Fe3Be2Ge (space group P-3m1), no spin
functional: r2SCAN meta-GGA
crystallographic density D_x: 7.34 g/cm^3
cohesive energy: 4.01 eV atom⁻¹
density of states at the Fermi energy: 1.412 per eV per atom